Computed values

Task: estimate the transition-state theory on rev-vdW-DF2//r2SCAN+rVV10 result for the reaction [C6H4N3]* + Ru(EtCp)2 → EtCp* + [C6H4N3]Ru(EtCp) (Ru(EtCp)2 = bis(ethylcyclopentadienyl)ruthenium) at a full inhibitor layer of benzotriazole (bound by benzotriazole + NH2* → C6H4N3* + NH3; 3.4 per nm²), less one molecule per cell, on amorphous Si₃N₄ surface with 4.3 NH₂ nm⁻² and 4.3 NH nm⁻² (1.16 nm² cell, gas at 10 Pa) (remark: not checked against measurements; from a constrained structure, not a true saddle; its edge-sharing tetrahedra may be unusually reactive; one patch of a glass that a learned potential made; the final products' energy is unknown; the slab has a lower form; with estimated vibrations).
Answer: log10 of the site-normalised net rate (s⁻¹) at 150 °C, parallel reactions not considered -54.1, log10 of the site-normalised net rate (s⁻¹) at 250 °C, parallel reactions not considered -44.0 and log10 of the site-normalised net rate (s⁻¹) at 350 °C, parallel reactions not considered -37.2

Q: What does transition-state theory on optB88-vdW//r2SCAN+rVV10 give for the reaction O-H* + SiMe3(NMe2) → O-SiMe3* + HNMe2 (SiMe3(NMe2) = (dimethylamino)trimethylsilane) on non-crystalline SiO₂ with 4.1 surface OH groups per square nanometer (1.45 nm² cell, gas at 10 Pa) (remark: r2SCAN+rVV10 missed its lab check on sticking probabilities; one patch of a glass that a learned potential made; the saddle may be that of another motion; the slab has a lower form)?
A: The log10 of the site-normalised net rate (s⁻¹) at 150 °C, parallel reactions not considered is 2.6, the log10 of the site-normalised net rate (s⁻¹) at 250 °C, parallel reactions not considered is 2.0, the log10 of the site-normalised net rate (s⁻¹) at 350 °C, parallel reactions not considered is 1.2 and the log10 of the site-normalised net rate (s⁻¹) at 450 °C, parallel reactions not considered is 0.7.

Q: What does transition-state theory on optB88-vdW//r2SCAN+rVV10 give for the reaction RuO4 → RuO3* + O* at a full inhibitor layer of methanesulfonic acid (bound by MeSO3H → CH3SO3* + ½ H2; 5.7 per nm²) on clean Ru(0001) surface (1.57 nm² cell, gas at 10 Pa) (remark: not checked against measurements; each molecule is taken to wait as the bound ion; from a constrained structure, not a true saddle; includes a rearrangement of the surface; the adsorbed precursor is ionized, so this holds only at about one per cell; the inhibitors move aside, over an unknown barrier; the top may be a constrained point on the way into the layer; with estimated vibrations)?
A: The log10 of the site-normalised net rate (s⁻¹) at 150 °C, parallel reactions not considered is -19.2, the log10 of the site-normalised net rate (s⁻¹) at 250 °C, parallel reactions not considered is -13.2 and the log10 of the site-normalised net rate (s⁻¹) at 350 °C, parallel reactions not considered is -9.2.